Calculated properties

Task: estimate the transition-state theory on r2SCAN+rVV10 result for H2 adsorbed on amorphous Si3N4 with 4.3 NH2 and 4.3 NH per nm², carrying the product of N-H* + Ru(C6H6)(chd) → N-Ru(C6H6)(chd·H)* (A = 1.16 nm², P = 10 Pa) (remark: not checked against measurements; one patch of a glass that a learned potential made; the precursor's own reaction is doubtful; the slab has a lower form).
Answer: log10 of the equilibrium fractional coverage by the intact molecule, ignoring reactions (250 °C) -7.5